* reaction Ru(dmbd)(CO)2* → Ru(CO)2* + dmbd* on Ru(0001), dmbd: 2,3-dimethylbutadiene: harmonic transition-state theory on rev-vdW-DF2 (remark: this method missed its lab check on barriers; an earlier saddle may be higher; only an estimate, as no saddle converged) log₁₀ of the forward rate constant kf (s⁻¹) at 200 °C 1.3, log₁₀ of the forward rate constant kf (s⁻¹) at 300 °C 3.6, log₁₀ of the forward rate constant kf (s⁻¹) at 400 °C 5.2, log10 of the reverse rate constant in s⁻¹ at 300 °C, per site at unit coverages 1.0